DFT results

Calculations on orthorhombic Na$_{3}$Ac$_{2}$(BO$_{3}$)$_{3}$ [Amm2, no. 38] with r²SCAN yield an average electron effective mass of 0.53 m_0. With r²SCAN+rVV10, we obtain for C12H16N2O5S [P-1] an average electron effective mass of 4.80 m_0.